First-principles data

1. bare W(110) surface, surface W atom (bonded to H and 10 W, and to C of the adsorbate; level with the adsorbate-free surface's top heavy atom; one of 2 alike) beside the adsorbed product of the step SiMe3* → SiMe2* + Me* (earlier: SiMe3(NMe2) dissociates at its bond to NMe2), at a coverage of 0.88/nm²: PBEsol ΔSCF on r²SCAN+rVV10 geometries (remark: its lab check passed, but had no case like this; the product may have lower forms) binding energy Eb of the tungsten 4f7/2 level with respect to the Fermi energy after calibration to one experimental line 31.26 eV, W 4f7/2 core-level shift with respect to the substrate line -0.13 eV